Q: What does PBEsol on HSE06 geometries give for a nickel-for-titanium substitution (Ni(Ti)) in anatase (TiO₂) (defect charge -2, total spin 1, point group approx. D2d)?
A: The total spin population on the Ni atoms is 1.53 electrons, the total spin population on the O atoms is 0.37 electrons and the total spin population on the Ti atoms is 0.10 electrons.